At the ωB97M-V//r²SCAN+rVV10 level, Hf(NEtMe)4 adsorbed on α-cristobalite SiO2(101) with 4.9 Si-CH3 per nm² (coverage 0.61 per nm², intact) (remark: not checked against measurements) shows an adsorption energy (negative if bound) of -0.77 eV.

According to HSE06 on r²SCAN geometries, an O atom (bonded to 3 In and 1 Ga; 2.74 Å from the defect) at interstitial H (charge -1; as H on metal; nearest metals In at 1.8 Å, In at 2.2 Å, In at 2.5 Å, In at 3.0 Å and In at 3.2 Å) in amorphous In-Ga mixed oxide with a molar In-to-Ga ratio of 2:1 (remark: such values missed their lab check; a learned potential made the glass; usually not the lowest form at this charge; includes a lasting rearrangement of the glass) has a quadrupole coupling C_Q of ¹⁷O of 2.17 MHz.

According to LAK ΔSCF on r²SCAN geometries, a Ga atom (neighbours O at 1.84, 1.86 and 1.91 Å; H at 1.60 Å; nearest metal Ga at 2.84 Å; 1.6 Å from the defect) at an O vacancy holding one H (charge +1; as H on metal; the missing O was bonded to 1 In and 3 Ga; nearest metals Ga at 1.6 Å, Ga at 2.3 Å, In at 2.4 Å, Ga at 2.5 Å and Ga at 3.1 Å) in amorphous oxide with a metal composition of In:Ga:Zn = 1:3:2 (remark: not checked against measurements; a learned potential made the glass; without the cell's charged background, about 0.2 eV higher per unit of positive charge) has a core-level Ga 2p binding-energy shift (relative to its element's mean in the defect-free film) of 0.16 eV.

At the r²SCAN+rVV10//rev-vdW-DF2 level, SiI3OC(CH3)(CHC(CH3)(O)) surface species on Si-terminated NiSi2(111) (remark: the same calculation in rev-vdW-DF2 missed its lab check on binding energies; a lower, chelated state may have been missed) shows a harmonic free energy of adsorption at 10 Pa (200 °C) of -0.58 eV, a harmonic free energy of adsorption at 10 Pa (300 °C) of -0.25 eV and a harmonic free energy of adsorption at 10 Pa (400 °C) of 0.08 eV.

At the transition-state theory on RPBE level, a single Mo adatom on Ga-substituted Co(0001) (Ga in 1/4 of the top layer) (remark: not checked against measurements; the added element's arrangement is assumed; the prefactor is assumed, and may be tenfold off) shows a rate per path of exchange with a surface atom (25 °C) of 4e-09 s⁻¹, a rate per path of exchange with a surface atom (100 °C) of 7.4e-05 s⁻¹, a rate per path of exchange with a surface atom (250 °C) of 5.4 s⁻¹ and a rate per path of exchange with a surface atom (400 °C) of 2700 s⁻¹.

According to HSE06 ΔSCF on r²SCAN+rVV10 geometries, a surface Ga atom (bonded to 3 O, and to Cl of the adsorbate; 1.1 Å below the adsorbate-free surface's top heavy atom) beside reacted SiCl4 (split into Cl3Si (on O and Zn) and Cl (on Ga)) on bare amorphous InGaZnO4 (coverage 0.86 per nm²) (remark: its lab check passed, but had no case like this; one small patch, and a learned potential made the glass; other products may be lower) has a core-level Ga 2p3/2 binding-energy shift (relative to the substrate's own line) of 0.66 eV.

According to HISS, the Al_Si defect in β-Si3N4 (net magnetization 1 μB (q = 0), 0 μB (q = -1)) (remark: such values missed their lab check) has a vertical emission energy if radiative (electron capture at charge 0) of 4.54 eV, a vertical photoionization energy (electron release from charge -1) of 6.51 eV, a vertical emission energy if radiative (hole capture at charge -1) of 0.12 eV and a vertical photoionization energy (hole release from charge 0) of 2.08 eV.

At the DFT (PBEsol) level, orthorhombic YPdAl (after r2SCAN structural relaxation, unit cell with b < a < c) shows a ballistic conductance per area (across the (001) plane) of 0.307 ×10¹⁵ S/m², a ballistic conductance per area (across the (100) plane) of 0.389 ×10¹⁵ S/m², a ballistic conductance per area (across the (010) plane) of 0.421 ×10¹⁵ S/m², a ballistic conductance per area (across the (110) plane) of 0.430 ×10¹⁵ S/m², a ballistic conductance per area (across the (101) plane) of 0.377 ×10¹⁵ S/m² and a ballistic conductance per area (across the (011) plane) of 0.408 ×10¹⁵ S/m².

At the DFT (r2SCAN) level, an O atom (bonded to 1 In and 2 Ga; 2.89 Å from the defect) at interstitial H (charge +1; as a hydroxyl; nearest metals In at 2.7 Å, Ga at 2.7 Å, In at 2.7 Å, Ga at 2.8 Å and In at 2.9 Å) in amorphous In-Ga mixed oxide with a molar In-to-Ga ratio of 1:1 (remark: such values missed their lab check; a learned potential made the glass; includes a lasting rearrangement of the glass) shows a quadrupole coupling C_Q of ¹⁷O of 3.14 MHz and a field-gradient asymmetry η of 0.75.

At the ωB97M-V//ωB97X-D3(BJ) level, the gas-phase dissociation Ni(OAc)⁺ → Ni + OAc⁺ (rearranged) (remark: not checked against measurements) shows a dissociation energy at 0 K of 3.79 eV.

At the DFT (r2SCAN) level, an O atom (bonded to 4 In; 3.86 Å from the defect) at an O vacancy holding one H (charge +1; as H on metal; the missing O was bonded to 3 In and 1 Zn; nearest metals In at 2.1 Å, In at 2.2 Å, Zn at 2.4 Å, In at 2.8 Å and In at 3.4 Å) in amorphous oxide with a metal composition of In:Ga:Zn = 10:1:1 (remark: not checked against measurements; a learned potential made the glass; without the cell's charged background, about 0.2 eV higher per unit of positive charge; with the core hole its sign may differ) shows an initial-state O 1s binding-energy shift (relative to its element's mean in the defect-free film) of 0.21 eV and an initial-state O 1s binding-energy shift (relative to the same atom without the defect) of 0.17 eV.

At the rev-vdW-DF2 level, an ordered monolayer of the thiol C12H10S (R-SH → RS* + H*, R = biphenyl-4-yl, H* on a surface anion) on uncoated Cu2O(111) substrate (remark: not checked against measurements; a non-stoichiometric surface may be more stable; a small difference, which magnifies errors; at one density or more, the molecules pull a cation off the surface, and may etch it; at one density or more, includes a rearrangement of the surface) shows a reaction energy per added molecule (on going from 3.23 to 4.84 per nm², negative if favourable) of -1.4 eV.

At the r²SCAN+rVV10 level, a free-standing (001) film of 6 cation layers cut from polar orthorhombic (Pca21) HfO2 (polar axis c, 1×2 cell, with 3 × (OH⁻ added on the positive face and H⁺ added on the negative face) per 52 Å² cell) (remark: not checked against measurements; sensitive to the arrangement of H; the k-mesh can miss a band edge) shows an ionisation energy (polarization's positive face) of 7.16 eV, an ionisation energy (polarization's negative face) of 6.43 eV, an electron affinity (polarization's positive face) of 2.76 eV, an electron affinity (polarization's negative face) of 2.02 eV and a computed band gap (counting any surface states) of 4.40 eV.

At the PBE0-D3(BJ)/SMD//B3LYP-D4 with no outer waters and a literature proton hydration energy level, the aqueous equilibrium [Hf(H2O)8]⁴⁺ ⇌ [Hf(OH)(H2O)7]³⁺ + H⁺ (remark: the same calculation in ωB97M-V/SMD missed its lab check; the method's mean absolute error on like measurements is 4.1 log units) shows a pKa at 25 °C of -6.4.

At the r²SCAN+rVV10 level, ZrCl4 adsorbed on bare W(110) (coverage 0.88 per nm², intact) (remark: partly dissociated, with a bond stretched by over 18%) shows a net Bader charge on the adsorbate of -1.02 e and a work function change on adsorption of -0.63 eV.

According to hybrid DFT (HSE06), the Sn_Ga defect in GaAs has a distance from the Sn atom to its nearest neighbour, As (charge +1) of 2.58 Å and a displacement of the Sn atom from the lattice site (charge +1) of 0.03 Å.

At the RPBE//PBE0-D3(BJ) level, the gas-phase reaction CH3C(CH3)NH → CH3CNH + CH3 shows a reaction enthalpy at 298 K of 325.3 kJ/mol.

At the ωB97M(2)//PBE0-D3(BJ) level, the gas-phase reaction Co(nacnac)3 → Co(nacnac)2 + nacnac (nacnac: N,N'-dimethyl-2,4-pentanediiminato) (remark: not checked against measurements; the functionals disagree widely; far from the other functionals) shows a bond dissociation enthalpy at 298 K of 230.4 kJ/mol.

At the HSE06 on r²SCAN+rVV10 geometries level, O-deficient orthorhombic Pca2_1 HfO2 with uncompensated vacancies on 1.56% of the O sites ((001) film at -2% biaxial strain, Hf32O63 cell, uniform polarization reversal with oxygen crossing the cation planes, through Pbcm) (remark: not checked against measurements) shows a switching barrier of 159.6 meV per formula unit.

According to LAK + Boltzmann transport with a constant relaxation time, Nb3AsTe3 (P63/m, hexagonal) (r2SCAN-optimized geometry) (remark: the same calculation in r2SCAN missed its lab check on Hall coefficients for a constant mean free path; so anisotropic that a polycrystal's value can lie far from the mean) has an ordinary weak-field Hall coefficient at 295 K (negative if electron-like) (field along a) of -23.1 ×10⁻¹⁰ m³/C, an ordinary weak-field Hall coefficient at 295 K (negative if electron-like) (field along c) of -25.9 ×10⁻¹⁰ m³/C and an ordinary weak-field Hall coefficient at 295 K (negative if electron-like) (averaged over directions) of -24.0 ×10⁻¹⁰ m³/C.

According to ωB97X-D3(BJ), gaseous Hf(MeCp)Me⁺ (doublet, cation of: methyl(methylcyclopentadienyl)hafnium) has a shortest Hf-C distance (center to ligand) of 2.161 Å, a longest Hf-C distance (center to ligand) of 2.446 Å and a C-Hf-MeCp angle of 113 degrees.

At the DFT (r2SCAN) level, Ta (Im-3m) (in compression along [111], other stresses relaxed) (remark: past the first instability in r2SCAN) shows a shortest Ta-Ta distance (among the unstrained crystal's neighbours, at the highest stress) of 2 Å and a longest Ta-Ta distance (among the unstrained crystal's neighbours, at the highest stress) of 3.28 Å.

At the r²SCAN with semicore states level, an O atom (bonded to 1 In and 3 Zn at 1.93 to 2.25 Å) in amorphous oxide with a metal composition of In:Ga:Zn = 4:2:3 (quenched sample no. 6, free of defects) (remark: such values missed their lab check; a learned potential made the glass; the sign means little, as η is near 1) shows a quadrupole coupling C_Q of ¹⁷O of 2.15 MHz.

At the PBEsol + transition-state theory with r²SCAN vibrations level, the Si adatom on Si/Ti-terminated C54 TiSi2(100) (ideal cut, with a the shortest axis and c the longest) (remark: the same calculation in r2SCAN missed its lab check on pure metals' adatoms; a lower path may exist; this ideal face wouldn't be stable in equilibrium; the path runs obliquely to this direction) shows a log10 of the defect's own diffusion coefficient in cm²/s at 300 °C (across [0-11]) of -12.3.